Simulation summary

| crystal | symmetry | system | functional | remark | result |
|---|---|---|---|---|---|
| β-lithium aluminide | Fd-3m | under an applied pressure of 7.5 GPa | rSCAN | - | DOS within ~0.2 eV of E<sub>F</sub> 0.126 states/eV per atom |
| Si<sub>2</sub>GeN<sub>4</sub> | P2<sub>1</sub>/m | -1% [010] uniaxial strain | GFN1-xTB (tight binding) | - | volume 11.8 Å3/atom |
| H<sub>2</sub>ZnO<sub>2</sub> | - | 2D form, +2% equibiaxial in-plane strain | PET-OMat-S (machine-learned potential) | - | frequency of the lowest Γ-point optical mode (negative values denote imaginary frequencies) 202.6 cm^-1 |
| Ag<sub>3</sub>HBr<sub>2</sub> | P-3m1 | - | PBE | without LO-TO splitting | highest optical phonon frequency at Γ 477 cm^-1 |